Computed values

Task: estimate the r2SCAN+rVV10 result for a single Zn adatom on Cu(111).
Answer: distance to the closest Cu atom at the transition state for the easiest surface hop 2.35 Å, vertical distance above the clean surface's outermost atom at the saddle of the minimum-barrier hop 1.89 Å, Bader partial charge at the lowest-barrier hop's transition state 0.20 e and adatom spin moment magnitude (Hirshfeld) at the lowest-barrier hopping saddle point 0.00 μ_B